Cr2Mn4Zn3N3 in C2/c by DFT (r2SCAN) => principal component of the electric field gradient at the chromium site 0.75 ×10²¹ V/m², η of the EFG at Cr 0.21, magnitude of C_Q(Cr) 2.71 MHz, highest ν_NQR(Cr) 1.36 MHz
ZrPd3 in P63/mmc by DFT (r2SCAN) => closest Pd–Pd contact distance 2.78 angstrom, minimum Zr–Pd interatomic distance 2.82 angstrom